According to r2SCAN+rVV10, polar orthorhombic Hf0.5Zr0.5O2 (space group 29) with a cation-site Sn fraction of 6.25% ((001) film at -2% biaxial strain, one quasi-random Hf15Zr15Sn2O64 cell) has a Q_Bader(Sn), mean of 2.62 e, a Q_Bader(Hf), mean of 2.73 e, a Q_Bader(Zr), mean of 2.69 e and a Q_Bader(O), mean of -1.35 e.

According to r2SCAN+rVV10, Pbca-phase Hf0.5Zr0.5O2:Sn (Sn on 6.25% of cation sites) containing uncompensated vacancies on 1.56% of O sites (stress-free, one quasi-random Hf15Zr15Sn2O63 cell) has a Q_Bader(Sn), mean of 2.04 e, a Q_Bader(Hf), mean of 2.73 e, a Q_Bader(Zr), mean of 2.69 e and a Q_Bader(O), mean of -1.35 e.

At the r2SCAN+rVV10 level, Sn-doped Pbcn HfO2 (18.8 cat.% Sn) (stress-free, one quasi-random Hf26Sn6O64 cell) shows a Q_Bader(Sn), mean of 2.62 e, a Q_Bader(Hf), mean of 2.74 e and a Q_Bader(O), mean of -1.36 e.